DFT results

| Formula | System | Theory | Remark | Quadrupole coupling C_Q of ¹⁷O [MHz] |
|---|---|---|---|---|
| InGaZnO4 (amorphous, low density, 5.24 g/cm³) | O atom (bonded to 2 In, 1 Ga and 1 Zn at 2.03 to 2.29 Å), defect-free quenched configuration #5 | HSE06 on r2SCAN geometries | such values missed their lab check; a learned potential made the glass | -1.82 |